Relaxed structures from a DFT study of an ordered monolayer of the amine C4H11N (R-NH2 → RNH2*, R = butyl) on bare Ru(10-10)

They can include metastable forms, forms that only their symmetry keeps from distorting, and reference structures, such as a clean host or a free molecule. Many lattices were held, and may come from another functional. Learned potentials proposed many of the starting structures, and made any amorphous part.

A slab (4 C, 11 H, 1 N and 16 Ru atoms), relaxed in rev-vdW-DF2 with the first 8 atoms held:
32
Lattice="-2.697 4.2518 0 -2.697 -4.2518 0 0 0 36" pbc="T T F"
Ru -2.697 -3.189 1
Ru -2.697 1.063 1
Ru -4.045 -1.063 1.779
Ru -1.349 -1.063 1.779
Ru -4.045 1.063 3.336
Ru -1.349 1.063 3.336
Ru -2.697 -1.063 4.114
Ru -2.697 3.189 4.114
Ru -2.696 -3.192 5.717
Ru -2.695 1.071 5.722
Ru -4.036 -1.073 6.486
Ru -1.353 -1.073 6.486
Ru -4.059 1.049 8.029
Ru -1.339 1.052 8.032
Ru -2.698 -1.041 8.726
Ru -2.695 3.198 8.791
H -2.931 1.409 10.604
N -2.705 2.392 10.841
H -1.728 2.403 11.157
H -1.91 -1.224 11.413
H -3.114 -3.514 11.608
C -0.909 -1.334 11.882
C -0.438 0 12.434
H -3.698 2.188 12.71
H -4.788 -0.095 12.79
H -2.364 0.576 13.221
H -3.481 -1.678 13.505
C -1.327 0.462 13.59
C -3.56 -2.491 14.243
H -1.366 -0.334 14.356
H -2.564 -2.614 14.7
H -1.556 2.09 15.034

A slab (4 C, 11 H, 1 N and 16 Ru atoms), relaxed in rev-vdW-DF2 with the first 8 atoms held:
32
Lattice="5.394 0 0 0 4.2518 0 0 0 36" pbc="T T F"
Ru 0 1.063 1
Ru 2.697 1.063 1
Ru 1.349 3.189 1.779
Ru 4.045 3.189 1.779
Ru 1.349 1.063 3.336
Ru 4.045 1.063 3.336
Ru 0 3.189 4.114
Ru 2.697 3.189 4.114
Ru 0 1.063 5.723
Ru 2.696 1.066 5.729
Ru 1.351 3.182 6.489
Ru 4.045 3.182 6.484
Ru 1.347 1.056 8.032
Ru 4.055 1.053 8.026
Ru 2.693 3.208 8.728
Ru 5.391 3.196 8.81
H 0.389 1.517 10.715
N 0.02 2.466 10.9
H 3.466 1.765 11.006
H 0.734 2.983 11.425
C 4.134 2.392 11.631
H 3.692 3.406 11.643
H 2.268 0.916 12.987
H 4.764 0.855 13.023
C 4.223 1.822 13.047
C 2.828 1.612 13.643
H 2.273 2.569 13.611
H 4.816 2.493 13.701
H 3.404 0.129 15.135
C 2.848 1.079 15.074
H 1.829 0.897 15.453
H 3.336 1.792 15.757

A slab (4 C, 11 H, 1 N and 16 Ru atoms), relaxed in rev-vdW-DF2 with the first 8 atoms held:
32
Lattice="-2.697 4.2518 0 -2.697 -4.2518 0 0 0 36" pbc="T T F"
Ru -2.697 -3.189 1
Ru -2.697 1.063 1
Ru -4.045 -1.063 1.779
Ru -1.349 -1.063 1.779
Ru -4.045 1.063 3.336
Ru -1.349 1.063 3.336
Ru -2.697 -1.063 4.114
Ru -2.697 3.189 4.114
Ru -2.698 -3.198 5.722
Ru -2.698 1.069 5.718
Ru -4.039 -1.054 6.486
Ru -1.359 -1.053 6.489
Ru -4.038 1.075 8.029
Ru -1.358 1.075 8.029
Ru -2.694 -1.078 8.724
Ru -2.694 3.177 8.789
H -2.795 -3.56 10.635
N -2.682 3.939 10.865
H -3.309 -0.335 11.069
H -0.846 -0.629 11.322
C -4.195 -0.522 11.718
H -4.165 -1.588 12.007
H -4.23 1.443 12.601
C -4.133 0.392 12.941
H -1.982 0.416 13.019
H -4.993 0.198 13.612
C -2.823 0.224 13.712
H -2.722 -0.83 14.037
H -2.779 2.208 14.616
C -2.704 1.15 14.921
H -1.742 1.018 15.441
H -3.507 0.957 15.651

A slab (8 C, 22 H, 2 N and 40 Ru atoms), relaxed in rev-vdW-DF2 with the first 20 atoms held:
72
Lattice="2.697 8.5036 0 -5.394 4.2518 0 0 0 36" pbc="T T F"
Ru 0 1.063 1
Ru -2.697 5.315 1
Ru 0 5.315 1
Ru -2.697 9.566 1
Ru 0 9.566 1
Ru -4.045 3.189 1.779
Ru -1.348 3.189 1.779
Ru -4.045 7.441 1.779
Ru -1.349 7.441 1.779
Ru 1.348 7.441 1.779
Ru -1.349 1.063 3.336
Ru -4.045 5.315 3.336
Ru -1.349 5.315 3.336
Ru 1.349 5.315 3.336
Ru -1.349 9.566 3.336
Ru -2.697 3.189 4.114
Ru 0 3.189 4.114
Ru -2.697 7.441 4.114
Ru 0 7.441 4.114
Ru -2.697 11.692 4.114
Ru -0.001 1.068 5.72
Ru -2.696 5.314 5.721
Ru 0 5.317 5.717
Ru -2.698 9.567 5.724
Ru 0 9.565 5.72
Ru -1.35 3.184 6.488
Ru -4.044 7.438 6.485
Ru -1.347 7.434 6.499
Ru 1.345 7.437 6.49
Ru -1.35 11.686 6.496
Ru -4.048 5.32 8.031
Ru -1.355 5.301 8.045
Ru 1.343 5.31 8.039
Ru -1.348 9.558 8.049
Ru 1.336 9.561 8.042
Ru -2.724 3.193 8.725
Ru -2.697 7.454 8.716
Ru -2.67 11.707 8.723
Ru 0.002 3.193 8.789
Ru 0.001 7.435 8.789
N -0.042 2.705 10.94
H -0.659 1.88 10.952
H 0.986 5.376 11.029
H -1.082 6.706 11.016
N -0.143 7.125 10.983
H -2.921 11.706 10.972
H -3.751 5.747 11.104
H -3.45 7.481 11.331
H -0.537 3.466 11.42
H -0.206 8.048 11.43
H -2.02 9.495 11.524
C -4.145 6.656 11.593
H -3.173 2.942 11.655
C 0.829 6.251 11.686
C 2.157 6.95 11.923
C -2.135 10.232 12.344
C -0.801 10.936 12.584
H 0.407 5.907 12.654
H 2.04 7.76 12.672
H -0.009 10.225 12.879
C -4.207 6.482 13.107
H -2.368 5.352 13.172
H -2.446 9.677 13.251
H -3.58 3.187 13.385
H -4.881 5.639 13.358
H -2.165 7.087 13.461
H 0.75 3.134 13.577
C -2.816 6.222 13.691
C -2.829 5.974 15.198
H -3.441 5.093 15.449
H -1.815 5.802 15.589
H -3.254 6.837 15.736

A slab (8 C, 22 H, 2 N and 40 Ru atoms), relaxed in rev-vdW-DF2 with the first 20 atoms held:
72
Lattice="-10.788 4.2518 0 -2.697 -4.2518 0 0 0 36" pbc="T T F"
Ru -2.697 -3.189 1
Ru -10.788 1.063 1
Ru -8.091 1.063 1
Ru -5.394 1.063 1
Ru -2.697 1.063 1
Ru -9.439 -1.063 1.779
Ru -6.742 -1.063 1.779
Ru -4.045 -1.063 1.779
Ru -1.348 -1.063 1.779
Ru -9.439 3.189 1.779
Ru -4.045 -3.189 3.336
Ru -12.136 1.063 3.336
Ru -9.439 1.063 3.336
Ru -6.742 1.063 3.336
Ru -4.045 1.063 3.336
Ru -8.091 -1.063 4.114
Ru -5.394 -1.063 4.114
Ru -2.697 -1.063 4.114
Ru -10.788 3.189 4.114
Ru -8.091 3.189 4.114
Ru -2.697 -3.185 5.727
Ru -10.79 1.061 5.724
Ru -8.094 1.069 5.721
Ru -5.396 1.062 5.722
Ru -2.696 1.059 5.722
Ru -9.441 -1.065 6.482
Ru -6.743 -1.067 6.492
Ru -4.046 -1.065 6.487
Ru -1.344 -1.064 6.491
Ru -9.444 3.185 6.494
Ru -4.053 -3.186 8.049
Ru -9.448 1.049 8.039
Ru -12.138 1.059 8.047
Ru -6.739 1.072 8.038
Ru -4.052 1.049 8.05
Ru -8.063 -1.054 8.716
Ru -5.424 -1.064 8.712
Ru -10.789 3.193 8.717
Ru -10.787 -1.057 8.784
Ru -2.697 -1.063 8.777
H -9.109 2.138 10.88
N -8.249 2.701 10.931
N -2.873 -1.067 10.98
H -8.356 -0.966 10.963
H -6.944 1.08 11.005
H -2.325 -3.084 11.069
H -3.891 -1.019 11.102
H -2.493 -0.171 11.306
H -11.177 -0.684 11.429
H -11.15 2.868 11.393
H -4.586 1.172 11.597
C -2.308 -2.211 11.745
H -5.92 -1.004 11.748
C -7.199 1.94 11.65
C -8.656 -1.48 11.914
C -11.68 2.344 12.222
C -7.49 -2.342 12.395
H -11.131 1.396 12.376
H -2.953 -2.43 12.619
H -8.873 -0.67 12.64
H -7.604 1.553 12.608
C -6.229 -1.531 12.671
H -5.396 -2.174 13.001
H -12.305 -0.3 13.312
H -5.089 1.344 13.298
H -1.345 -0.117 13.366
C -0.844 -1.092 13.516
H -6.397 -0.772 13.454
C -10.213 3.383 14.035
H -9.703 2.42 14.211
H -1.437 -1.62 14.287
H -10.209 3.941 14.984

A slab (8 C, 22 H, 2 N and 40 Ru atoms), relaxed in rev-vdW-DF2 with the first 20 atoms held:
72
Lattice="2.697 8.5036 0 -5.394 4.2518 0 0 0 36" pbc="T T F"
Ru 0 1.063 1
Ru -2.697 5.315 1
Ru 0 5.315 1
Ru -2.697 9.566 1
Ru 0 9.566 1
Ru -4.045 3.189 1.779
Ru -1.348 3.189 1.779
Ru -4.045 7.441 1.779
Ru -1.349 7.441 1.779
Ru 1.348 7.441 1.779
Ru -1.349 1.063 3.336
Ru -4.045 5.315 3.336
Ru -1.349 5.315 3.336
Ru 1.349 5.315 3.336
Ru -1.349 9.566 3.336
Ru -2.697 3.189 4.114
Ru 0 3.189 4.114
Ru -2.697 7.441 4.114
Ru 0 7.441 4.114
Ru -2.697 11.692 4.114
Ru -0.001 1.065 5.719
Ru -2.696 5.317 5.722
Ru 0.001 5.311 5.717
Ru -2.699 9.565 5.722
Ru 0.001 9.564 5.719
Ru -4.045 3.198 6.498
Ru -1.351 3.196 6.491
Ru -4.045 7.449 6.491
Ru -1.346 7.449 6.495
Ru 1.345 7.448 6.502
Ru -1.345 1.086 8.034
Ru -4.046 5.336 8.046
Ru -1.356 5.33 8.028
Ru 1.348 5.319 8.033
Ru -1.35 9.559 8.035
Ru -2.71 3.162 8.719
Ru -2.698 7.434 8.737
Ru -2.672 11.7 8.722
Ru -0.009 3.186 8.805
Ru -0.004 7.415 8.797
H 0.295 9.147 10.686
N -0.184 4.017 10.838
H -1.159 4.352 10.817
H 0.404 4.863 10.76
H -2.885 11.223 10.757
N 0.034 8.166 10.887
H -0.96 8.18 11.147
H -0.036 0.157 11.375
H -3.405 6.678 11.434
H -3.152 2.522 11.49
C 2.343 7.639 11.653
H -0.422 2.29 12.001
C 0.861 7.616 11.982
C 0.104 3.258 12.072
H 0.53 6.581 12.173
H -3.28 8.265 12.226
C -3.801 7.286 12.276
H -3.097 4.038 12.401
C -3.386 2.976 12.473
C -2.178 11.346 12.783
H -0.31 3.795 12.949
H 0.682 8.19 12.916
H -1.572 5.823 13.033
H -2.433 10.282 12.958
H -2.759 2.501 13.246
C -3.51 6.619 13.621
H -4.042 5.651 13.668
H -2.418 11.874 13.726
C -2.018 6.401 13.859
H -1.482 7.363 13.917
H -3.929 7.236 14.437
H -1.827 5.856 14.796
